Simulation summary

hexagonal Ti$_6$SeS$_5$ in P$\bar{6}$m2, -0.75% biaxial strain in the (0001) plane by PBEsol => strain along the (0001) plane normal 0.494 %
monoclinic Al$_3$Ga$_3$As$_4$Sb$_2$ in Cm by PBE => harmonic mean of the directional hole effective masses 0.106 m_e
rhombohedral InS in R3m by PBE+D3(BJ) => ρ 4.640 g/cm3, average nearest-neighbor distance 2.536 Å, cell parameter a 3.887 Å, unit cell dimension c 24.10 Å, mean bond length between the S site and its 3 nearest neighbours 2.536 Å [experiment: InS (Pnnm): density = 5.18 g/cm³]
trigonal Al$_4$TeSe$_2$S in P3m1, -1.6% uniaxial strain along [1-100] by SevenNet-l3i5+D3(BJ) (machine-learned potential) => V/N 25.8 A^3/atom
rhombohedral IrCo in R$\bar{3}$m, -1.2% uniaxial strain along [0001] by PBEsol => DOS within ~0.4 eV of E$_F$ 1.220 states/eV per atom, maximum local spin moment 1.592 μB, E$_{strain}$ 3.278 meV/atom, stress along the uniaxial loading direction (positive for tension) -6.485 GPa
rhombohedral Cs$_2$O in R$\bar{3}$m, -3% biaxial strain in the (0001) plane, other dimensions held by PBE (remark: doubtful) => static dielectric constant κ 11.9
rhombohedral CdSiN$_2$ in R3m, +1% biaxial strain in the (0001) plane by PET-MAD-S 1.6 (machine-learned potential) => V/N 12.3 A^3/atom
orthorhombic Ti$_3$VO$_8$ in Cmmm, -1.2% biaxial strain in the (001) plane by PBEsol => cell parameter a 6.383 Å, length of lattice vector b 6.415 Å, unit cell dimension c 5.880 Å, ρ 4.449 g/cm3, average nearest-neighbor distance 1.920 Å, d$_{min}$(V–first shell) 1.905 Å
orthorhombic MoPt$_2$Si$_3$ in Pmc2$_1$, -1.5% uniaxial strain along [001], other dimensions held by PBE => DOS within ~0.4 eV of E$_F$ 0.198 states/eV per atom
orthorhombic LiSn$_2$B$_4$ in Amm2, on the lattice of LiSn2C4 by r²SCAN+rVV10 (remark: doubtful) => DOS within ~0.2 eV of E$_F$ 0.376 states/eV per atom
trigonal HfTiNbN$_3$ in P3m1 by LDA => calculated band gap 0.00 eV
NiCuAl2 in P4/mmm, -2% biaxial strain in the (001) plane by MACE-MPA-0 (machine-learned potential) => V/N 12.4 A^3/atom
rhombohedral Sc$_4$AlN$_5$ in R$\bar{3}$m by PBEsol => cell parameter a 3.108 Å, unit cell dimension c 37.90 Å, ρ 4.349 g/cm3, average nearest-neighbor distance 2.185 Å, d$_{min}$(Sc–first shell) 2.213 Å, maximum first-shell Sc–neighbour separation r$_{max}$ 2.217 Å
rock-salt ZrN by LDA => DOS within ~0.2 eV of E$_F$ 0.318 states/eV per atom, average electron speed at the Fermi level 10.58 10⁵ m/s
monoclinic TiVO$_4$ in Cm, +1.2% biaxial strain in the (010) plane by MACE-MPA-0 (machine-learned potential) => V/N 12.4 A^3/atom
orthorhombic Ge$_2$CO$_6$ in C222 by LDA => CBM effective mass 0.54 m_e